Computed values

Compound	Symmetry	System	Method	Remark	²⁹Si a_iso [MHz]	b(²⁹Si) (A∥ = a + 2b) [MHz]
diamond cubic silicon	Fd-3m, cubic	defect pair of a nitrogen interstitial defect and a carbon interstitial defect, charge 0, spin 1/2, about Cs symmetry, nucleus: Si with 4 Si at 2.33 to 2.36 Å, 5.14 Å from the atom with the most spin, mean of 2 alike	r2SCAN on HSE06 geometries	the isotropic part lacks core polarization	-16.1	-1.89